Simulation summary

DFT-r2SCAN predicts that a randomly mixed alloy of TiCrGeC in P6_3/mmc, hexagonal has a ΔHf of -0.45 eV per atom.
DFT-r2SCAN predicts that a randomly mixed alloy of GaxMo1−xP (x = 0.75) in F-43m, cubic has a ΔHf of -0.28 eV per atom.